| compound | space group | case | method | remark | result |
|---|---|---|---|---|---|
| In3Al3PSb5 | P3m1 | neutral P-on-Sb antisite (site 2 of 5), 36-atom cell | r2SCAN | - | mean outward displacement of first-shell atoms from the defect site -0.218 Å; largest atomic shift in the host crystal 0.227 Å |
| tetragonal NiZrGeAs (100) surface | P4/nmm, no. 129 | 3.7 Å thin film | HSE06 | - | WF 4.16 eV |
| Li2ClBr | P-4m2 | neutral Br-on-Cl antisite, 32-atom cell, from the pure elements | WC | doubtful: it includes the strain energy of another functional's geometry | formation energy E_f 0.42 eV |
| hexagonal LaAuGe | P-6m2, no. 187 | zinc at the germanium position (ZnGe), substitution level 1/12 | r²SCAN+SOC | doubtful: it includes the strain energy of another functional's geometry | ΔE_sub 0.78 eV |
| CaH2O2 | P21/c | neutral H vacancy (site 2 of 2), 40-atom cell | r2SCAN | - | net spin magnetization integrated over the cell 1 μ_B; maximum atom-resolved spin moment 0.787 μ_B |
| tetragonal Lu2Ni2In | P4/mbm, no. 127 | - | r²SCAN+SOC | - | DOS within ~0.4 eV of EF 0.645 states/eV per atom |
| monoclinic LaPdCuSn2 (010) surface | P2_1/m, no. 11 | 11.1 Å thin film | PET-OMat-S (machine-learned potential) | - | surface energy σ 0.87 J/m² |
| monoclinic Ga8N2As3PSb2 | C2, no. 5 | - | PET-MAD-S 1.6 (machine-learned potential) | - | polycrystalline transverse sound velocity 2.943 km s⁻¹; θD from elastic constants 357.2 K |
| orthorhombic Rb4Au2SbBi | Amm2, no. 38 | manganese at the gold position (MnAu), substitution level 1/8 | HSE06 | - | calculated largest energy gap near the Fermi level 0.699 eV; calculated E_LUMO − E_HOMO 0.327 eV; net spin magnetization integrated over the cell 4 μ_B; maximum atom-resolved spin moment 4.215 μ_B |
| L12 ScRh3 (111) surface | - | 9.0 Å thin film | HSE06 | doubtful: it includes the strain energy of another functional's geometry | surface energy σ 1.95 J/m² |
| Nb3Mo9Al4 | P-4m2 | neutral Mo-on-Al antisite (next to 10 Mo and 2 Nb), 32-atom cell, from the pure elements | HSE06 | doubtful: it includes the strain energy of another functional's geometry | formation energy E_f 1.55 eV |
| 2H-copper aluminum oxide | P6_3/mmc, no. 194 | indium at the copper position (InCu), substitution level 1/8 | PET-OMat-S (machine-learned potential) | - | ΔE_sub 0.98 eV |
| tetragonal RuIr2NiAl4 | P4mm, no. 99 | - | PBEsol | - | DOS within ~0.4 eV of EF 0.270 states/eV per atom |
| TaIr2Cu | I4/mmm | - | rev-vdW-DF2 | - | DOS within ~0.2 eV of EF 0.514 states/eV per atom; average vF 5.433 10⁵ m/s |
| Mn3Co | Fm-3m | (110) surface, 7.9 Å film | r²SCAN+rVV10 | doubtful: it includes the strain energy of another functional's geometry | surface energy σ 2.06 J/m² |
| orthorhombic Ba2MgP2 | Ibam, no. 72 | - | PBEsol | doubtful: it relaxed to a cell whose proportions differ from the given one's by over 8% | calculated largest energy gap near the Fermi level 0.513 eV; calculated E_LUMO − E_HOMO 0.513 eV |
| Ta5AlSi2 | I4/mcm | neutral H interstitial, 32-atom cell, from the pure elements | HSE06 | doubtful: it includes the strain energy of another functional's geometry | formation energy E_f -0.48 eV |
| trigonal Ru3PtNi3Ge4 | P3m1, no. 156 | neutral platinum-on-nickel antisite (PtNi) (site 2 of 3), supercell of 33 atoms | r²SCAN+rVV10 | - | DOS within ~0.4 eV of EF 0.660 states/eV per atom |
| tetragonal SrPdMnGe2 | I-4m2, no. 119 | neutral manganese-on-palladium antisite (MnPd), 25-atom supercell, referenced to the pure elements | MS2 | doubtful: it includes the strain energy of another functional's geometry | formation energy E_f 1.25 eV |
| monoclinic WSb2S (110) surface | C2/m, no. 12 | 15.6 Å thin film | r2SCAN | - | surface energy σ 0.88 J/m² |
| tetragonal CoPd4Al5 (101) surface | P4/mmm, no. 123 | 8.7 Å thin film | r2SCAN | doubtful | WF 4.19 eV |
| HP-bismuth oxide | - | palladium at the bismuth position (PdBi) (5-fold site), 12.5% Pd-doped | r2SCAN | - | net spin magnetization integrated over the cell 1 μ_B; maximum atom-resolved spin moment 0.511 μ_B |
| cubic KBaSb (110) surface | F-43m, no. 216 | 14.4 Å thin film | PBEsol | - | conduction band minimum below the vacuum level 2.26 eV |
| monoclinic LiYI4 | P2/m, no. 10 | nanosheet, layer number N = 1 | HSE06+D3 | - | ⟨dNN⟩ 3.003 Å; distance between the outermost atomic planes 3.589 Å; a-axis length 4.326 Å; b 7.443 Å |